compound & method & remark & ΔH of reaction at 298 K [kJ/mol] \\
\hline
gas-phase silyl group transfer between InF$_{3}$ and Si$_{2}$Cl$_{6}$ producing In(SiCl$_{3}$)F$_{2}$ and SiCl$_{3}$F & CCSD(T)//ωB97X-D3(BJ) & not checked against measurements & -145.9 \\
gas-phase oxidative addition Ru(CH3)Cp(CO) + CH4 → RuH(CH3)2Cp(CO) & r2SCAN-D4//ωB97X-D3(BJ) & the same calculation in ωB97M-V missed its lab check on transition metals' reaction enthalpies; a species has a lower, rearranged form; the path may end in a higher isomer of the product & -9.8 \\
protonolysis channel of the gas-phase HfCl$_{4}$ + CH$_{3}$C(O)OH reaction leading to Hf(CH$_{3}$C(O)O)Cl$_{3}$ + HCl & PW6B95-D3(BJ)//ωB97X-D3(BJ) & the same calculation in ωB97M-V missed its lab check on transition metals' reaction enthalpies & -15.1 \\
the gas-phase protolysis CuI + (CH3)2NNH2 → Cu(CH3N(CH3)NH) + HI & PW6B95-D3(BJ)//ωB97X-D3(BJ) & the same calculation in ωB97M-V missed its lab check on transition metals' reaction enthalpies & 151.8 \\